DFT results

We ran LDA on IrCu2Al4 [Cmmm] and found that its ΔEf is -0.49 eV/atom.